r2SCAN and r2SCAN+rVV10 gives Al4(P2S6)3 in C2 (remark: signs depend on the cell's orientation) an electrons' part of the Pockels coefficient (r61) of 0.48 pm/V, an electrons' part of the Pockels coefficient (r12) of 0.48 pm/V, an electrons' part of the Pockels coefficient (r22) of -0.46 pm/V, an electrons' part of the Pockels coefficient (r32) of 0.15 pm/V, an electrons' part of the Pockels coefficient (r43) of 0.09 pm/V and an electrons' part of the Pockels coefficient (r41) of 0.03 pm/V.

DFT (r2SCAN) predicts that Ba2O6TeZn in Fm-3m has a mean on site force constant (Ba) of 124 N/m, a mean on site force constant (Zn) of 96 N/m, a mean on site force constant (Te) of 695 N/m and a mean on site force constant (O) of 170 N/m.

r2SCAN + SOC predicts that holes in BaPtAs in P213 (remark: The undoped crystal's own electrons and holes change the coefficient by 10 μV/K or more up to 10²¹ per cm³ at 300 K, up to 10²¹ at 600 K and up to 10²¹ at 900 K, and the second set's often at heavier doping and lower temperature too. Those values, of which some even have their sign reversed, hang on the overlap, and on giving electrons and holes the same relaxation time. r2SCAN can close a real gap. HSE06 gives these bands no gap) has a Seebeck coefficient at 900 K (doping 1e+18 per cm³) of -8 μV/K, a Seebeck coefficient at 900 K (doping 1e+19 per cm³) of -8 μV/K, a Seebeck coefficient at 900 K (doping 1e+20 per cm³) of -5 μV/K and a Seebeck coefficient at 900 K (doping 1e+21 per cm³) of 9 μV/K.

r2SCAN and HSE06 predicts that Ba2CuH6O6 in P21/c has a static dielectric constant of 10.8.

DFT (r2SCAN) predicts that Zn2Si2SbAs3 in C2 has an elastic constant (C44) of 55.3 GPa, an elastic constant (C55) of 39.6 GPa, an elastic constant (C66) of 57.5 GPa, an elastic constant (C15) of -14.8 GPa, an elastic constant (C25) of 2.1 GPa and an elastic constant (C35) of 12.4 GPa.

DFT (r2SCAN) gives tetragonal NbO5P a band edge's slope at 300 K (valence edge at a fixed lattice) of 0.41 meV/K, a band edge's zero point shift (valence edge at a fixed lattice) of 316 meV and a band edge's shift at 300 K (valence edge at a fixed lattice) of 385 meV.

DFT (r2SCAN) gives the iron nitride Fe3N in C2221 (remark: has imaginary modes; without LO-TO splitting) a highest zone-center phonon of 563 cm⁻¹.

r2SCAN+rVV10 and r2SCAN predicts that P-Cu2S4W has a mean longitudinal polar phonon of 46 meV.

DFT (r2SCAN) predicts that SrAl4S7 in Pmn21 (at 300 K) has a lattice thermal conductivity (a) of 0.69 W/(m K), a lattice thermal conductivity (b) of 1.2 W/(m K) and a lattice thermal conductivity (c) of 1.2 W/(m K).

HSE06 + SOC predicts that valence-band holes in Cl6Cs2Ge in Fm-3m has a Seebeck coefficient at 900 K (doping 1e+18 per cm³) of 836 μV/K, a Seebeck coefficient at 900 K (doping 1e+19 per cm³) of 638 μV/K, a Seebeck coefficient at 900 K (doping 1e+20 per cm³) of 439 μV/K and a Seebeck coefficient at 900 K (doping 1e+21 per cm³) of 241 μV/K.

r2SCAN+U gives Fe2O9S2 in C2/m a nearest neighbours (S–O) of 1.46 Å and a nearest neighbours (Fe–O) of 1.82 Å.

r2SCAN+rVV10 predicts that GeSc2Te4 in C2/m has a mean on site force constant (Sc) of 93 N/m, a mean on site force constant (Ge) of 40 N/m and a mean on site force constant (Te) of 82 N/m.

DFT (r2SCAN) gives the calcium hafnium titanium oxide Ca2HfTiO6 in P21/c a rms displacement along one axis at 0 K (Ca) of 0.049 Å, a rms displacement along one axis at 0 K (Hf) of 0.028 Å, a rms displacement along one axis at 0 K (Ti) of 0.038 Å and a rms displacement along one axis at 0 K (O) of 0.056 Å.

r2SCAN + SOC gives holes in La2CrO6 in C2/c a Seebeck coefficient at 300 K (doping 1e+18 per cm³) of 779 μV/K, a Seebeck coefficient at 300 K (doping 1e+19 per cm³) of 581 μV/K, a Seebeck coefficient at 300 K (doping 1e+20 per cm³) of 383 μV/K and a Seebeck coefficient at 300 K (doping 1e+21 per cm³) of 189 μV/K.

DFT-PBEsol predicts that the strontium rhodium boride Sr5Rh14B10 in Fmmm has a resistivity at 300 K (a) of 17 μΩ cm, a resistivity at 300 K (b) of 22 μΩ cm and a resistivity at 300 K (c) of 34 μΩ cm.

DFT (r2SCAN) gives Zn2SiO5 in Imm2 (at 600 K) a lattice thermal conductivity of 3.1 W/(m K), an isotopically pure lattice thermal conductivity of 3.1 W/(m K), a lattice thermal conductivity in 100 nm grains of 2.2 W/(m K), a lattice thermal diffusivity of 1.1 mm²/s, an isochoric heat capacity of 2.72 MJ/(m³ K) and a heat capacity weighted anharmonic linewidth percent of frequency of 6.0.

HSE06 + SOC predicts that valence-band holes in yttrium chromium nitride Y2CrN4 in P21/m has a Seebeck coefficient at 900 K (doping 1e+18 per cm³) of 718 μV/K, a Seebeck coefficient at 900 K (doping 1e+19 per cm³) of 520 μV/K, a Seebeck coefficient at 900 K (doping 1e+20 per cm³) of 321 μV/K and a Seebeck coefficient at 900 K (doping 1e+21 per cm³) of 124 μV/K.

HSE06 + SOC predicts that electrons in PbZrO3 in R-3 has a Seebeck coefficient at 300 K (doping 1e+18 per cm³) of -683 μV/K, a Seebeck coefficient at 300 K (doping 1e+19 per cm³) of -484 μV/K, a Seebeck coefficient at 300 K (doping 1e+20 per cm³) of -288 μV/K and a Seebeck coefficient at 300 K (doping 1e+21 per cm³) of -106 μV/K.

DFT (r2SCAN) gives kieserite-type MgSeO4·H2O (remark: without LO-TO splitting) a highest zone-center phonon of 3304 cm⁻¹.

r2SCAN + SOC predicts that AgAlSeTe in Cc has a undoped carriers of each sign (900 K) of 1.2e+15 per cm³.

DFT (r2SCAN) predicts that the strontium ruthenium hydride Sr2RuH6 in Fm-3m has an electronic permittivity of 4.00, an ionic permittivity of 5.83, a refractive index of 2.00, a birefringence of 0.000, a reflectance below the gap of 0.111 and an electronic polarisability of 13.1 Å³ per formula unit.

HSE06 + SOC gives n-type carriers in Mg4N12P6Te in I-43m a Seebeck coefficient at 900 K (doping 1e+18 per cm³) of -636 μV/K, a Seebeck coefficient at 900 K (doping 1e+19 per cm³) of -440 μV/K, a Seebeck coefficient at 900 K (doping 1e+20 per cm³) of -258 μV/K and a Seebeck coefficient at 900 K (doping 1e+21 per cm³) of -122 μV/K.

HSE06 + SOC predicts that valence-band holes in As2La4O4S5 in P1 has a Seebeck coefficient at 900 K (doping 1e+18 per cm³) of 729 μV/K, a Seebeck coefficient at 900 K (doping 1e+19 per cm³) of 530 μV/K, a Seebeck coefficient at 900 K (doping 1e+20 per cm³) of 331 μV/K and a Seebeck coefficient at 900 K (doping 1e+21 per cm³) of 124 μV/K.

DFT (r2SCAN) gives As2O4Pb in P21/c an electronic permittivity of 4.03, an ionic permittivity of 5.84, a refractive index of 2.01, a birefringence of 0.081, a reflectance below the gap of 0.112 and an electronic polarisability of 14.6 Å³ per formula unit.